| Formula | Space group | Case | Theory | Remark | Result |
|---|---|---|---|---|---|
| MoC | P-6m2 | Hf migration by the vacancy mechanism, on Mo's site, paired with a vacancy of Mo | optB86b-vdW on r2SCAN geometries | not checked against measurements; activation energies built on it missed their lab check | migration barrier within the (001) plane 3.08 eV; upper bound on the migration barrier for three-dimensional diffusion 3.16 eV; energy of the highest solute–vacancy exchange transition state above the lowest-energy solute–vacancy pair 1.77 eV |
| gallium antimonide | F-43m | compression ∥ [100], all other σij = 0 | RPBE | not checked against measurements | ideal compressive strength σc (first local maximum in true stress) 5.16 GPa; compressive engineering strain at peak stress 18 % |
| bixbyite indium sesquioxide | Ia-3 | C–Ti complex (C_O–Ti_In), charge +2, spin 1/2, on the In site with 6 O at a mean 2.19 Å, about C1 symmetry, nucleus: Ti with 5 O at 1.97 to 2.07 Å and 1 C at 1.99 Å, part of the defect, 1.99 Å from the atom with the most spin | DD-PBE0 on HSE06 geometries | - | Voronoi spin population of the atom 0.010 electrons |
| the reaction CH3CHCH2* → CH2CHCH2* + H* on Ir(100) | - | - | harmonic transition-state theory on optB88-vdW//rev-vdW-DF2 | the same calculation in rev-vdW-DF2 missed its lab check on barriers | base-10 logarithm of the forward reaction rate constant in s⁻¹ at 200 °C 9.2; base-10 logarithm of the forward reaction rate constant in s⁻¹ at 300 °C 9.7; base-10 logarithm of the forward reaction rate constant in s⁻¹ at 400 °C 10.1; common logarithm of the rate constant of the back reaction in s⁻¹ per site, at 300 °C and unit coverages 5.1; log₁₀ of the surface reaction probability per collision from the gas phase at 300 °C 0.0 |
| CH4* → CH3* + H* on Al/Rh-terminated RhAl(110) with 7.9 CH3/nm² preadsorbed | - | A = 1.01 nm² | optB88-vdW//rev-vdW-DF2 | not checked against measurements | energy of reaction with all species adsorbed separately 1.67 eV |
| orthorhombic Hf0.5Zr0.5O2 capacitor with W(001) electrodes and 6.0 excess oxygen atoms per nm² | - | Al on W's site (0.6 Å outside the electrode's outer plane that the polarization points towards; nearest its centre are Al at 0.0 Å, O at 1.8 Å and O at 1.8 Å) in a stack | PBEsol on r2SCAN geometries | atoms' shifts narrowly missed their lab check; one small model of the interface; the stack has a lower, rebuilt form | defect-induced Zr 3d core-level binding-energy shift without final-state effects, for an individual atom 3.6 Å from the defect centre 0.04 eV; defect-induced W 4f core-level binding-energy shift without final-state effects, for an individual atom 3.6 Å from the defect centre 0.14 eV; defect-induced Zr 3d core-level binding-energy shift without final-state effects, for an individual atom 3.7 Å from the defect centre 0.19 eV; defect-induced W 4f core-level binding-energy shift without final-state effects, for an individual atom 3.7 Å from the defect centre 0.06 eV |
| gallium(III) nitride | - | Fe–N complex (Fe_Ga–N_i), N↑ − N↓ equivalent to 3 μB at q = +1 and 4 μB at q = 0, higher-lying local minimum at q = +1 | HISS | may be a broken-symmetry spin state; such values missed their lab check | reorganisation energy λ for q = +1, starting at the q = 0 equilibrium geometry 0.75 eV; electron–phonon coupling strength (Huang–Rhys factor) in charge state +1, from the geometry of charge state 0 15; ħω_eff, charge state q = +1, along the +1/0 configuration coordinate 46 meV; reorganisation energy λ for q = 0, starting at the q = +1 equilibrium geometry 0.61 eV; electron–phonon coupling strength (Huang–Rhys factor) in charge state 0, from the geometry of charge state +1 11; ħω_eff, charge state q = 0, along the +1/0 configuration coordinate 49 meV |
| the gas-phase insertion VCl4 + SiCl2 → V(SiCl3)Cl3 | - | - | PBE0-D3(BJ)//ωB97X-D3(BJ) | the same calculation in ωB97M-V missed its lab check on transition metals' reaction enthalpies | enthalpy of reaction at 298 K -138.7 kJ/mol |
| interstitial H near the HfO2/Ge(001) interface | - | 0.5 Å into the Ge from interface 2, the lower (001) face of Ge against HfO2, bonded to 1 O at charge +1, bonded to 1 O at charge -1 | hybrid DFT (HSE06) | one site in one model; one charge is only metastable; the H stays a proton, with its electrons on the stack's own atoms; its depth differs with its charge; this method missed its lab check; includes rebonding | vertical transition level relative to the Ge valence band maximum, q = 0 → -1 0.28 eV; Franck-Condon relaxation energy in charge state -1 after the vertical transition from 0 1.89 eV; vertical transition level relative to the Ge valence band maximum, q = -1 → 0 -0.11 eV; total mass-weighted displacement, 0/-1 12.9 amu^½ Å |
| the reaction Ni(iPr-dad)2* → Ni(CH3CH(CH3)NCHCHNC(CH3)CH3)(iPr-dad)* + H* on Ni/Si-terminated NiSi(010) (axes b < a < c) | - | iPr-dad: 1,4-diisopropyl-1,4-diazabutadiene | r2SCAN+rVV10//rev-vdW-DF2 | the same calculation in rev-vdW-DF2 missed its lab check | barrier height from the adsorbed reactant to the transition state 1.15 eV; transition-state energy referenced to the vapor-phase reactant -2.74 eV |
| •Ga≡N3 defect near the interface of SiO2 on polar-face GaN | - | 0.7 Å into the GaN from interface 1, the Ga face, (0001), of GaN against SiO2, total charge 0, reaction: Ga• + HF → Ga-F + H | DFT (r2SCAN) | one path at one site in one model; may include a change elsewhere in the stack; not checked against measurements | reaction energy for infinitely separated reactants and products 0.53 eV |
| non-polar orthorhombic (Pbcn) Hf0.5Zr0.5O2 with Sc on 6.25% of the cation sites and W on 3.12% of the cation sites | - | stress-free, one quasi-random Zr15Hf14Sc2WO64 cell | r2SCAN+rVV10 | - | average Bader charge of Sc 2.14 e; average Bader charge of Hf 2.73 e; average Bader charge of Zr 2.70 e; average Bader charge of W 3.18 e; average Bader charge of O -1.35 e |
| Gd-doped polar orthorhombic HfO2 (Pca2₁) with Gd on 6.25% of cation sites and charge-compensating vacancies on 1.56% of O sites | - | (001) film with εxx = εyy = -3% in the film plane, one Hf30Gd2O63 SQS supercell, all polar units switched together via the tetragonal phase | r2SCAN+rVV10 | this method missed its lab check; real films switch at far lower fields | Ec (intrinsic, max. path slope, forward) 15.9 MV/cm; intrinsic coercive field from max. dE/dP along the path, backward switching 12.0 MV/cm |
| prereaction complex for the ligand exchange SiH2(OCH3)2(g) + BH3(g) → SiH3OCH3(g) + BH2OCH3(g) | - | total electron spin 0 | ωB97M-V//ωB97X-D3(BJ) | not checked against measurements | enthalpy minus the summed enthalpies of the isolated reactants, all at 298 K -74.8 kJ/mol |
| unfunctionalized ZrN(100) | - | ordered monolayer of the carboxylic acid C19H38O2 (R-COOH → RCOO* + ½ H2, R = octadecyl) | BEEF-vdW on rev-vdW-DF2 geometries | not checked against measurements; a small difference, which magnifies errors | differential reaction energy per molecule from 3.18 to 3.82 molecules/nm² (negative = favorable) -5.5 eV; differential reaction energy per molecule from 3.82 to 4.77 molecules/nm² (negative = favorable) -3.5 eV |
| clean h-La2O3(0001) surface | - | Mo atom (bonded to 6 F, and to O of the surface) of intact adsorbed MoF6, θ = 0.83 nm⁻² | r2SCAN ΔSCF on r2SCAN+rVV10 geometries | its lab check passed, but had no case like this; partly dissociated, with a bond stretched by over 18%; its calibration, in a metal, may not carry over; at best metastable, as a reacted form is lower; a bond of the surface opens; a little less sure, as it converged slowly; functionals disagree widely; less sure for a transition metal in a compound | binding energy Eb of the molybdenum 3d5/2 level with respect to the vacuum level of the surface without adsorbates (calibrated to one measured line) 238.33 eV |
| elementary step HCOOH(ad) → COOH(ad) + H(ad) on acac-modified Rh(111) (ligand density 1.9 nm⁻²) | - | 1.57 nm² cell, acac: acetylacetonate | rev-vdW-DF2 | this method missed its lab check on clean surfaces' barriers; any barrier to entering the layer is left out | transition-state energy referenced to the vapor-phase reactant -0.41 eV |
| SiO2 on Si(111) | - | Si atom (bonded to 1 H at 1.59 Å and 3 Si at 2.34 to 2.35 Å; bonded to the added H; 7.6 Å into the Si from the other interface) at interstitial H (charge +1; 9.0 Å into the Si from the interface) in a stack | HSE06 ΔSCF | atoms' shifts narrowly missed their lab check; one small model of the interface; the frozen core made Si's shifts 12% too large in test molecules | Si 2p binding energy minus its mean over interior atoms of the silicon without the defect 1.15 eV |
| the reaction NH3* + O* → NH2* + OH* on Hf/N-terminated HfN(100) | - | - | harmonic transition-state theory on rev-vdW-DF2 | this method missed its lab check on barriers | common logarithm of the rate constant of the back reaction in s⁻¹ per site, at 300 °C and unit coverages 7.5 |
| Ti(OiPr)4 adsorbed on bare Pt(111) | - | coverage 0.60 per nm², intact | r2SCAN+rVV10 | the program warned about an electronic state | E_def,surf 0.10 eV; adsorbate strain energy (distortion/interaction analysis) 2.18 eV; interaction energy between the deformed adsorbate and the deformed surface -4.86 eV; nonlocal correlation contribution to the adsorption energy (dispersion) -1.53 eV |
| CH3 adsorbed on (111)-oriented, Al/Sc-terminated Al3Sc after prior adsorption of 4.3 N(CH3)2 per nm² | - | A = 1.16 nm² | r2SCAN+rVV10//rev-vdW-DF2 | the same calculation in rev-vdW-DF2 missed its lab check on clean surfaces | E_ads (negative if bound) -1.62 eV; adsorption energy difference from the bare surface (positive if weaker) 0.45 eV |
| hydroxylated m-HfO2(-111) with 2.3 terminal and 2.3 bridging OH groups per nm² | - | band of the bend of CH bonded to two C and Hf (the 5th highest in wavenumber of 6 such; 4 modes per cell) at the reacting site after the step O-H* + HfCp2Cl2 → O-Hf(C5H5)2Cl* + HCl, simulation cell of 1.3 nm² | r2SCAN+rVV10 | not checked against measurements; the product may have lower forms | infrared band strength per cell for out-of-plane polarisation 3.0 km/mol |
| silicon | Fd-3m | ordered N-for-Si substitution (1 per 16 Si sites), Si15N (R3m), uncharged cell, pure shear stress on (111) along [11-2], other stresses zero | RPBE | the structure may change to another form before the highest stress; the cell distorts with no load, and only one orientation of that was followed | τ_true(γ = 12.7%) 2.41 GPa; τ_true(γ = 16.2%) 3.18 GPa; τ_true(γ = 19.7%) 3.81 GPa; τ_true(γ = 23.2%) 4.29 GPa; τ_true(γ = 26.7%) 4.67 GPa; τ_true(γ = 30.2%) 4.85 GPa |
| In-Ga-Zn oxide (amorphous, 1:4:1 metal atomic ratio) | - | Ga atom (neighbours O at 1.82, 1.86 and 1.95 Å; nearest metal Zn at 2.62 Å; 3.17 Å from the defect) with the most spin in its sphere at an O vacancy holding one H (charge 0; as H on metal; the missing O was bonded to 1 In, 1 Ga and 1 Zn; nearest metals Zn at 2.3 Å, Ga at 2.4 Å, In at 2.6 Å, Ga at 2.9 Å and Zn at 3.1 Å) | DFT (r2SCAN) | a learned potential made the glass; this form is never the stable one in HSE06 | integrated s spin density within the atom's PAW sphere 0.118 electrons; p-projected spin density integrated over the atomic PAW sphere 0.098 electrons; d-orbital spin population in the atom's PAW sphere 0.010 electrons |
| TaI5* dissociation into TaI4* and I* on Si-terminated TaSi2(10-12) with 7.9 preadsorbed Cl atoms per nm² | - | A = 1.53 nm² | rev-vdW-DF2 | this method missed its lab check on clean surfaces' barriers; the surface itself rearranges; counts from the reactant's rearranged layer; the top may be too high, as its layer is in a higher form than the reactant's; may include a further rebuilding of the surface; any barrier to entering the layer is left out; only an estimate, as no saddle converged | transition-state energy referenced to the vapor-phase reactant 0.26 eV |
| m-zirconium oxide | - | Si in an interstitial position (Si_i) | r2SCAN with HSE06 band edges | a lower state may be missing | zero-phonon line for hole capture in charge state +2 2.95 eV; lattice reorganization energy λ (h⁺ capture, initial q = +2) 1.28 eV; 300 K emission peak width (FWHM) for capture of a VBM hole by the +2 charge state 0.73 eV |
| amorphous In-Zn mixed oxide with a molar In-to-Zn ratio of 1:2 | - | O atom (neighbours Zn at 1.89 Å (which has 4 O), Zn at 1.92 Å (4 O), Zn at 2.04 Å (3 O), Zn at 2.10 Å (4 O); 2.46 Å from the defect) at an O vacancy holding one H (charge -1; as H on metal; the missing O was bonded to 4 Zn; nearest metals Zn at 1.6 Å, Zn at 1.6 Å, Zn at 1.8 Å, Zn at 2.1 Å and Zn at 3.3 Å) | DFT (r2SCAN) | not checked against measurements; a learned potential made the glass; it may ionize in a larger cell; metals trap two of the electrons, and in HSE06 such forms are almost never as stable as charge +1; without the cell's charged background, about 0.2 eV higher per unit of positive charge; with the core hole its sign may differ | initial-state O 1s core-level shift (CLS) from the mean O binding energy in the defect-free film -0.15 eV; change in the atom's initial-state O 1s binding energy on introducing the defect -0.74 eV |
| Er-doped polar orthorhombic ZrO2 (Pca2₁) with Er on 6.25% of cation sites and charge-compensating vacancies on 1.56% of O sites | - | on a (111) polar-phase template at +2% epitaxial strain, in its own energetically favored orientation, one Zr30Er2O63 quasirandom configuration | r2SCAN+rVV10 | - | average Bader charge of Er 2.21 e; average Bader charge of Zr 2.69 e; average Bader charge of O -1.35 e |
| Nb4N3 | I4/mmm | vacancy-mediated migration of Ga, at a Nb lattice site with a paired Nb vacancy, rich limits bounded by the pure elements or by spontaneously forming vacancies, no competing compounds included | PBEsol on r2SCAN geometries | the same calculation in r2SCAN missed its lab check; diffusion in real samples may be far faster | Ea for diffusion, equilibrium cv, Nb-rich 5.41 eV; Ea for diffusion, equilibrium cv, N-rich 3.37 eV |
| zinc telluride | - | Cl–P complex (Cl_Te–P_Te), charge 0, Cs symmetry, local vibrational mode: the 5th highest of 9, mostly of atoms other than the defect's P and Cl, in a phonon gap | DFT (r2SCAN) | its lab check passed, but had no case like this | harmonic frequency ω 153 cm-1 |
| antipolar orthorhombic (Pbca) HfO2 with S on 6.25% of the anion sites | - | fully relaxed Hf32O60S4 supercell | DFT-LDA | not checked against measurements | shortest axis of the pseudocubic unit cell 4.993 Å; intermediate axis length of the pseudocubic unit cell 5.050 Å; longest pseudocubic lattice parameter 5.256 Å |
| Hf on Ga's site with added H near the interface of amorphous Al2O3 on β-Ga2O3(-201) | - | 2.3 Å on the β-Ga2O3 side of interface 1 | hybrid DFT (HSE06) | one site in one model; its depth differs with its charge; not checked against measurements | passivation reaction energy (negative if exothermic) exchanging atoms with H2 molecules (Fermi level at mid-gap of β-Ga2O3) -0.89 eV |